Calculations on the recoil ejection of SiF from the surface of initially bare Si(100), with buckled dimers (p(2×2)), then modified (added F: 1.7 per nm²) (kick along the outward normal to the group SiF as a whole, which has 3 Si-Si bonds to the surface and whose Si lies 1.51 Å below the highest atom, 1.18 nm² cell at 0 K) with DFT (r2SCAN) (remark: Bader's method divides the host's own bonds unreliably) yield a QTAIM charge of the kicked Si atom prior to the kick of 0.85 e and an avg. Bader charge (bonded Si neighbors, pre-kick) of 0.22 e.